AuGeSrZn2 (I4mm) by HSE06 → DOS near E_F (about ±0.2 eV) 0.264 states/eV per atom
ordered CuGaSe0.5Te1.5 (C2), -3.6% biaxial strain parallel to (001) by r²SCAN → calculated smallest valence-to-conduction band gap at the same k-point 0.753 eV
AgLaYZn (F-43m) by SOGGA → single-crystal elastic constant C44 34.26 GPa, Hill-averaged Poisson ratio 0.329, isotropic aggregate V_P 3.706 km/s, polycrystalline shear wave velocity 1.869 km/s, Debye characteristic temperature from elastic data 216.0 K
CoFe4Ni (P2/m) by PBEsol (remark: doubtful: the cell and its end members may not have kept one structure) → energy relative to the composition-weighted average of Fe2Co and Fe2Ni in their I4/mmm forms 7.153 meV/atom
KLiTe2Zn (I-4m2) by r2SCAN+D3(BJ)-ATM → average ε_∞ 5.549, n_∞ (orientational average) 2.356, n_e − n_o -0.152
AlCNSi (P3m1), -0.8% uniaxial deformation along [11-20] by AM05 → total energy per atom referenced to zero strain 0.871 meV/atom, axial stress under uniaxial loading (tensile positive) -3.231 GPa
LaLuMgO6Si (R3) by MACE-MPA-0 (machine-learned potential) → bulk modulus B_0 141 GPa
CGe (P42/mnm) by PBEsol → static dielectric constant ε_0 10.9
Pb4AsI5 (C2/m) by PBEsol → average volume per atom 38.1 Å³ per atom
ordered AlAs0.5Sb0.5 (P-4m2) by PET-OMAD-S (machine-learned potential) → heat of formation -0.25 eV/atom
Cu3Ru (I4/mmm) by r²SCAN → average volume per atom 12.1 Å³ per atom
AgAl2CuO4 (P-6m2), -3.6% biaxial strain parallel to (0001) by MACE-MPA-0 (machine-learned potential) → average volume per atom 10.3 Å³ per atom